{"formula": "Na2CaUSe4", "sg": "P2/m", "xc": "r²SCAN+rVV10", "electron effective mass [m₀]": 3.00}
{"formula": "Ta6Mn7", "sg": "R-3m", "xc": "r2SCAN", "density of electronic states at εF [per eV per atom]": 0.83}
{"formula": "SmRuSi", "sg": "P4/nmm", "xc": "r2SCAN", "B0 [GPa]": 97}
{"formula": "Sc13Ni2", "sg": "P-1", "xc": "r2SCAN", "density of electronic states at εF [per eV per atom]": 0.96}
{"formula": "C42H24N4", "sg": "P-1", "xc": "r²SCAN+rVV10", "conduction-band effective mass along a [m₀]": 0.69, "me* (17° from c*) [m₀]": 13}
{"formula": "BaBiO2(NO3)", "sg": "Cm", "xc": "r2SCAN", "band gap pressure coefficient [meV/GPa]": -92.9, "calculated bandgap volume deformation potential αV [eV]": 3.48, "calculated derivative of the smallest direct gap with respect to ln V [eV]": 3.32, "hydrostatic bulk modulus [GPa]": 37.5}
{"formula": "Ni2FeO2(BO3)", "sg": "Pbam", "xc": "r²SCAN+U shifted to the HSE06 gap", "direct absorption onset at α = 1 μm⁻¹ [eV]": 3.09, "calculated onset–gap separation (E_onset − E_gap) [eV]": 0.33, "direct absorption onset at α = 10 μm⁻¹ [eV]": 3.47, "direct absorption coefficient at 589 nm [per μm]": 0.00, "ideal solar cell efficiency for a 0.5 μm thick absorber with direct absorption only [%]": 3.6}
{"formula": "C17H18O5", "sg": "C2", "xc": "r²SCAN+rVV10", "hole effective mass at 3° from the c axis [m₀]": 44}